[HSE06] Cu₄AlGa₂BS₈ [C2]: calculated minimum vertical band gap = 2.792 eV
[LDA] trirutile LiNbWO₆: calculated minimum vertical band gap = 2.489 eV